1. ZnV2O4 in I41/amd: PBEsol 589 nm reflectivity 25.37 %, refractive index n (λ = 589 nm) 1.667, absorption index k at 589 nm 1.350, refractive index n (λ = 193 nm) 2.457, absorption index k at 193 nm 1.369
2. CsInBiH in P3m1, +2% biaxial strain in the (0001) plane: MS-PBEl 589 nm reflectivity 36.47 %, refractive index n (λ = 589 nm) 3.475, absorption index k at 589 nm 1.362, refractive index n (λ = 193 nm) 0.617, absorption index k at 193 nm 1.367
3. hexagonal elemental nitrogen (N) in P6_3/mmc, hexagonal: r2SCAN+rVV10 589 nm reflectivity 2.474 %, refractive index n (λ = 589 nm) 1.373, absorption index k at 589 nm 0.000, refractive index n (λ = 193 nm) 1.492, absorption index k at 193 nm 0.000; vs measured: N2 (solid): refractive index = 1.22 (at 488 nm, 60 K)
4. tetragonal NbRh2Zn in I4/mmm, tetragonal, [001], [110] shear strain component = +5.4%: PBEsol 589 nm reflectivity 57.13 %, refractive index n (λ = 589 nm) 4.747, absorption index k at 589 nm 3.357, refractive index n (λ = 193 nm) 1.014
5. FeAg2Cu3Sn6 in P3m1: r2SCAN 589 nm reflectivity 73.83 %, refractive index n (λ = 589 nm) 2.354, absorption index k at 589 nm 4.974, refractive index n (λ = 193 nm) 0.862, absorption index k at 193 nm 1.939
6. hexagonal As2La2Pd in P6_3/mmc, hexagonal: r2SCAN 589 nm reflectivity 36.60 %, refractive index n (λ = 589 nm) 3.128, absorption index k at 589 nm 1.641, refractive index n (λ = 193 nm) 1.810, absorption index k at 193 nm 2.149
7. tetragonal Pd5SeY in P4/mmm, tetragonal, [001] axis strained uniaxially by -1.5%: v2-sregTM 589 nm reflectivity 50.99 %, refractive index n (λ = 589 nm) 2.866, absorption index k at 589 nm 2.906, refractive index n (λ = 193 nm) 1.539, absorption index k at 193 nm 1.810
8. monoclinic Cu2Se3Si in Cm, monoclinic, Cm ordered phase, 50% dissimilar pairs: optB86b-vdW 589 nm reflectivity 33.63 %, refractive index n (λ = 589 nm) 3.271, absorption index k at 589 nm 1.213, refractive index n (λ = 193 nm) 1.896, absorption index k at 193 nm 2.018
9. In3Ga3PSb5 in Pmm2: PBEsol 589 nm reflectivity 75.97 %, refractive index n (λ = 589 nm) 2.771, absorption index k at 589 nm 5.648, absorption index k at 193 nm 2.358
10. B2 InPd, (110)-plane biaxial strain: +3.6%: r2SCAN 589 nm reflectivity 51.03 %, refractive index n (λ = 589 nm) 1.831, absorption index k at 589 nm 2.635, refractive index n (λ = 193 nm) 1.413, absorption index k at 193 nm 2.135
11. BeZnPb2As4 in I-42m: LDA 589 nm reflectivity 41.36 %, refractive index n (λ = 589 nm) 3.389, absorption index k at 589 nm 1.963, refractive index n (λ = 193 nm) 0.978, absorption index k at 193 nm 2.151
12. hexagonal tantalum diboride: r2SCAN 589 nm reflectivity 69.28 %, refractive index n (λ = 589 nm) 2.089, absorption index k at 589 nm 4.202, refractive index n (λ = 193 nm) 2.210, absorption index k at 193 nm 2.047